Simulation summary

DFT (PBEsol) run on YAuBi2 (P4/nmm), (100) surface, 9.2 Å film finished: calculated band gap = 0.00 eV
MACE-MPA-0 (machine-learned potential) run on barite-type TlO4Cl (010), thickness t = 8.6 Å finished: specific surface energy = 0.14 J m-2
GAM run on B2 TiRu (Pm-3m), sodium on the titanium site (NaTi), 1 of 16 replaced finished: average DOS within approximately ±0.4 eV of the Fermi level = 0.366 states/eV per atom
EV93 run on YNbO4 (P2/c) finished: me* = 2.06 m_e
r2SCAN meta-GGA run on ordered Hf2.5Ti0.5Si2 (P4/m) finished: average DOS within approximately ±0.4 eV of the Fermi level = 0.666 states/eV per atom, E_mix (ref. Hf3Si2 and Ti3Si2, both P4/mbm) = -0.688 meV atom⁻¹
DFT (PBEsol) run on Mg3TiCo4 (P4/mmm) finished: calculated band gap = 0.00 eV
SevenNet-0 (machine-learned potential) run on orthorhombic-I zirconium oxide (010) (Pbca), thickness t = 5.0 Å finished: specific surface energy = 1.20 J m-2 [observed: ZrO2 (phase not stated): mean surface energy = 0.6 J/m²]
r2SCAN+SOC run on Sc3Rh2PdGa3 (P-62m), (10-10) surface, 6.2 Å film (remark: doubtful) finished: average DOS within approximately ±0.2 eV of the Fermi level = 0.649 states/eV per atom
rev-vdW-DF2 run on ZrGeSSe3 (Cmc2_1) finished: me* = 0.47 m_e
DFT (PBEsol) run on EuHg3, (0001) film, about 8 Å thick, with Cd for the outermost Eu finished: mean NN distance = 3.172 Å, separation of the outermost nuclei along the surface normal = 5.228 Å, substituent–host NN distance in the slab = 3.085 Å
r2SCAN meta-GGA run on chalcopyrite ZnSiAs2 (I-42d), Ga substituting for Si, 25% Ga finished: unit-cell parameter a = 5.610 Å, unit-cell edge length c = 11.03 Å, mean dopant–neighbour distance over the 4 closest atoms = 2.434 Å, ΔV_atom/V_atom = 1.082 %
TASK run on SrTlO2Br (010) (P2_1/m), thickness t = 6.5 Å finished: electron affinity (EA) = 2.20 eV